{"formula": "F-43m GaSb(100) on I-42m Cu2CdSiTe4(001)", "xc": "r2SCAN+rVV10", "work of separation [J/m²]": 1.05, "shortest distance across [Å]": 2.51, "interface dipole [eV]": 0.626}